Calculated properties

PBE0-D3(BJ) on r2SCAN+rVV10 geometries gives the reaction Si-N + CH3OH → Si-OCH3 + H-N of one molecule with one Si-N bond in non-crystalline SiCN hydrogenated to 39 at.% H (cell formula Si$_{36}$N$_{22}$C$_{28}$H$_{54}$) (one typical site with d(Si–N) = 1.76 Å, CN(attacked Si) = 4 N, CN(leaving N) = 1 H + 2 Si, angles at N = 112° and 113° to this bond) (remark: not checked against measurements; the glass is a bond-switching model) an energy of the molecular precursor state relative to the gas-phase molecule plus the empty glass of -0.64 eV.